Computed values

We ran DFT-r2SCAN on CaRuIrB2 (I-4m2) and found that its spectral extent of optical hyperbolicity is 0.00 eV and its mean ε2 over 800–2500 nm (interband only, no Drude term) is 4.2.

We ran r²SCAN shifted to the HSE06 gap on CaIrO4 (Pc) and found that its real part of the refractive index for E ∥ b at 589 nm is 1.54, its 589 nm refractive index for polarization 3° off the c-axis is 2.30 and its refractive index at 589 nm nearly parallel to a* is 4.21.